Task: estimate the HSE06 + spin-orbit coupling result for electrons in Ga2Se5 (space group C2/m).
Answer: Seebeck coefficient at 300 K (doping 1e+18 per cm³) -395 μV/K, Seebeck coefficient at 300 K (doping 1e+19 per cm³) -206 μV/K, Seebeck coefficient at 300 K (doping 1e+20 per cm³) -76 μV/K and Seebeck coefficient at 300 K (doping 1e+21 per cm³) -22 μV/K